First-principles data

formula; case; theory; H-H distance (forming bond) [Å]; H-H Mayer bond order (forming bond)
transition state of the gas-phase protolysis TaH2(CH3O)Cp2 + CH3OH → TaH(CH3O)2Cp2 + H2; singlet path; ωB97X-D3(BJ); 1.00; 0.38